DFT results

## FeIr9Rh2 (space group P4/mmm), Cu substitutional on Rh, substitution level 1/8
GGA-PBEsol results
remark: doubtful
net magnetic moment of the simulation cell (spin only): 7.988 Bohr magnetons

## SrIn2SnO6 (space group R3), neutral In on the Sn site, 40-site supercell
DD-PBE0 results
net magnetic moment of the simulation cell (spin only): 1 Bohr magnetons

## CdHgZn2S4 (space group P-42m), neutral Cd vacancy, 32-atom cell
GGA-PBEsol results
remark: doubtful: the moment doesn't fit the electron count, so bands are partly filled on this k-mesh
net magnetic moment of the simulation cell (spin only): 0.887 Bohr magnetons
highest spin moment of any atom: 0.081 Bohr magnetons

## dicalcium stannate (Ca2SnO4) (space group Pbam), W substitutional on Sn, substitution level 1/4
LDA+U results
net magnetic moment of the simulation cell (spin only): 0.051 Bohr magnetons
highest spin moment of any atom: 0.044 Bohr magnetons

## B20 RuGe (space group P213), Se substituting for Ru, 1 in 16
r²SCAN results
net magnetic moment of the simulation cell (spin only): 2 Bohr magnetons
highest spin moment of any atom: 0.275 Bohr magnetons

## TeO3 (space group R-3c), Ge substituting for Te, 1 in 8
WC results
net magnetic moment of the simulation cell (spin only): 2 Bohr magnetons
highest spin moment of any atom: 0.212 Bohr magnetons

## Cr2AgS4 (space group I41/amd), neutral S-on-Cr antisite, 28-atom cell
HSE results
net magnetic moment of the simulation cell (spin only): 18.27 Bohr magnetons
highest spin moment of any atom: 3.014 Bohr magnetons

## tetragonal LaVO4 (space group I41/amd), Li substituting for V, 1 in 6
r2SCAN0 results
net magnetic moment of the simulation cell (spin only): 4 Bohr magnetons
highest spin moment of any atom: 0.815 Bohr magnetons

## TiMo3C2N2 (space group P3m1), neutral Ti-on-Mo antisite (site 1 of 3), 32-atom cell
HSEsol results
net magnetic moment of the simulation cell (spin only): 4.551 Bohr magnetons
highest spin moment of any atom: 0.550 Bohr magnetons

## strontium tin oxide (SrSnO3) (space group P2_1/m), neutral H at an interstitial site, 30-site supercell
PBEsol+D3(BJ) results
remark: doubtful: the moment doesn't fit the electron count, so bands are partly filled on this k-mesh
net magnetic moment of the simulation cell (spin only): 0.888 Bohr magnetons
highest spin moment of any atom: 0.281 Bohr magnetons

## In2B5N7 (space group Cm), Si substitutional on B (site 4 of 5), substitution level 1/15
GGA-PBEsol results
remark: doubtful
net magnetic moment of the simulation cell (spin only): 0.185 Bohr magnetons
highest spin moment of any atom: 0.019 Bohr magnetons

## In6GaP4As3 (space group P1), neutral In on the P site (site 3 of 4), 28-site supercell
HSE results
remark: doubtful
net magnetic moment of the simulation cell (spin only): 0.500 Bohr magnetons
highest spin moment of any atom: 0.065 Bohr magnetons

## B2 ZrCo (space group Pm-3m), neutral Zr-on-Co antisite, 32-atom cell
r²SCAN results
remark: not the ground state; doubtful: two programs disagree under PBEsol
net magnetic moment of the simulation cell (spin only): 15.95 Bohr magnetons
highest spin moment of any atom: 1.444 Bohr magnetons

## 4H-tin(IV) sulfide, Zn substitutional on Sn, substitution level 1/8
rVV10 results
remark: doubtful: the moment doesn't fit the electron count, so bands are partly filled on this k-mesh
net magnetic moment of the simulation cell (spin only): 1.562 Bohr magnetons
highest spin moment of any atom: 0.200 Bohr magnetons

## LiBC2O4F2 (space group Cmcm), Cl substituting for O (site 1 of 2), 1 in 16
GGA-PBEsol results
net magnetic moment of the simulation cell (spin only): 1 Bohr magnetons
highest spin moment of any atom: 0.174 Bohr magnetons

## CsSnSb (space group P3m1), Se substituting for Sb, 1 in 9
GGA-PBEsol results
remark: doubtful
net magnetic moment of the simulation cell (spin only): 0.153 Bohr magnetons
highest spin moment of any atom: 0.009 Bohr magnetons

## RbCdIrCl6 (space group P312), neutral F at an interstitial site, 27-site supercell
DD-RSH-CAM results
net magnetic moment of the simulation cell (spin only): 1 Bohr magnetons
highest spin moment of any atom: 0.665 Bohr magnetons

## Ti4Pt3NiGe4 (space group Amm2), neutral Ge vacancy defect (next to 1 Ni, 3 Pt and 6 Ti), 24-site supercell
HSE results
remark: doubtful
net magnetic moment of the simulation cell (spin only): 0.250 Bohr magnetons
highest spin moment of any atom: 0.086 Bohr magnetons

## InMn2GaO6 (space group R3), neutral In-on-Mn antisite (site 1 of 2), 40-atom cell
r²SCAN results
net magnetic moment of the simulation cell (spin only): 28 Bohr magnetons
highest spin moment of any atom: 4.061 Bohr magnetons

## Ga6N2P3As (space group P3m1), Te substituting for As, 1 in 4
GGA-PBEsol results
remark: doubtful: the moment doesn't fit the electron count, so bands are partly filled on this k-mesh
net magnetic moment of the simulation cell (spin only): 0.550 Bohr magnetons
highest spin moment of any atom: 0.034 Bohr magnetons

## RbC (space group Pnma), neutral H interstitial, 32-atom cell
vdW-DF-C09 results
net magnetic moment of the simulation cell (spin only): 1 Bohr magnetons
highest spin moment of any atom: 0.354 Bohr magnetons

## BaPbF6 (space group R-3m), neutral H interstitial, 24-atom cell
TASK results
net magnetic moment of the simulation cell (spin only): 1 Bohr magnetons
highest spin moment of any atom: 0.363 Bohr magnetons

## YGaI4 (space group C2/m), neutral Y-on-Ga antisite, 36-atom cell
N12 results
remark: doubtful
net magnetic moment of the simulation cell (spin only): 0.001 Bohr magnetons
highest spin moment of any atom: 0.000 Bohr magnetons

## Cd6STe5 (space group P3m1), neutral Cd vacancy (site 4 of 6), 36-atom cell
r²SCAN results
remark: doubtful
net magnetic moment of the simulation cell (spin only): 0.228 Bohr magnetons
highest spin moment of any atom: 0.049 Bohr magnetons